Calculated properties

## c-CH2CHCHCH2CHCHCHCH/Rh(100)
detailed balance with unit sticking on RPBE//rev-vdW-DF2 results
remark: the same calculation in rev-vdW-DF2 missed its lab check on binding energies
desorption rate constant at 200 °C, log10(k/s⁻¹): 2.3
desorption rate constant at 300 °C, log10(k/s⁻¹): 5.2
desorption rate constant at 400 °C, log10(k/s⁻¹): 7.2

## HMe-amd adsorbed on Al-terminated Ni2Al3(10-11), HMe-amd: N,N'-dimethylacetamidine
detailed balance with unit sticking on RPBE//rev-vdW-DF2 results
remark: the same calculation in rev-vdW-DF2 missed its lab check on binding energies
desorption rate constant at 200 °C, log10(k/s⁻¹): 7.3
desorption rate constant at 300 °C, log10(k/s⁻¹): 9.5
desorption rate constant at 400 °C, log10(k/s⁻¹): 11.1